r2SCAN+SOC gives InGa3PBi3 (space group P3m1) a formation energy per atom of 0.0 eV per atom.
r²SCAN gives AlBN2 (space group Pmn21) (-0.5% biaxial strain in the (001) plane) a maximum first-shell bond length around nitrogen of 1.866 Å and a strain component in the direction normal to (001) of 0.320 %.